Hf$_4$ScN$_4$(001) [I4/m, no. 87] (4.5 Å film) was studied in DFT (r2SCAN), where its vacuum work function equals 2.50 eV.